Computed values

| Crystal | Symmetry | Functional | Result |
|---|---|---|---|
| C10H14MnO9 | P-1 | r²SCAN+rVV10 | splitting between the top valence band and the next same-spin band 0.27 eV |
| Sr-Pt-Zn-Ga compound SrPt2ZnGa2 | P-3m1 | DFT (r2SCAN) | wavelength of the dip in R(λ) 450 nm; reflectance R(λ_dip) 40 % |
| GdNi2As2 (gadolinium nickel arsenide) | I4/mmm | DFT (r2SCAN) | Drude plasma frequency 3.91 eV; root mean square (RMS) electron velocity on the Fermi surface 5.20 ×10⁵ m/s; figure of merit ρ0λ 17.2 ×10⁻¹⁶ Ω m²; plasma frequency along the direction where it is lowest 3.81 eV; maximum plasma energy ħω_p 4.11 eV; ρ0λ along the best axis 15.2 ×10⁻¹⁶ Ω m² |
| Sr4AuBi2 | R-3m | r²SCAN+rVV10 | volume 35.6 Å³ per atom |